Computed values

Compound  Space group  System  Functional  Remark  Surface energy [J/m2]
La₂Rh₂Cd (100)  P4/mbm  3.8 Å thick  MACE-MPA-0 (machine-learned potential)  -  0.8
SrCaTi₂O₆ (100)  I4̄2m  8.2 Å thick  r²SCAN  -  1.2
calcium diazenide (100)  I4/mmm  5.4 Å thick  GGA-PBEsol  doubtful: it includes the strain energy of another functional's geometry  0.7
Zr2CO  R-3m  (10-10) surface, 4.7 Å film  SevenNet-0 (machine-learned potential)  -  1.9